formula; symmetry; case; method; electron band mass [m0]
monoclinic Al2Ga3InN6; Cm; +1% uniaxial strain along [010]; RPBE; 0.20